First-principles data

[r2SCAN + spin-orbit coupling] C4H5CdN2O4P [P21/c]: valence-band spin splitting Δv = 0.00 meV, valence-band linear Rashba/Dresselhaus spin-splitting coefficient = 0.00 eV Å, spin splitting of the conduction band = 0.00 meV, spin-splitting parameter α of the conduction band = 0.00 eV Å
[r2SCAN meta-GGA] Mn₂NiCuSb₂ [R3m]: ε2^inter(3 eV) = 18, ε2^inter(5 eV) = 9.8
[r2SCAN meta-GGA] La₂Ni₃Al₉ [C2/c]: enthalpy of formation = -0.52 eV per atom
[r2SCAN+rVV10] C₆H₆CoNO₃P [P1̄]: in-plane me* = 1.7 m0, density-of-states mass of conduction electrons = 4.1 m0, effective DOS Nc (T = 300 K) = 2.1e+20 cm⁻³, gap to the next-higher conduction band in the same spin channel = 0.31 eV, hole effective mass mp* = 15 m0, in-plane hole effective mass = 10 m0